Computed values

1. hafnium niobium nitride HfNbN2 (P-6m2, #187): PET-OMat-S (machine-learned potential) polycrystalline shear modulus in the Voigt-Reuss-Hill approximation 149.6 GPa, isotropic Young's modulus in the Voigt–Reuss–Hill (VRH) scheme 382.5 GPa, C11 516.7 GPa, C12 182.8 GPa, C13 166.1 GPa, C33 529.6 GPa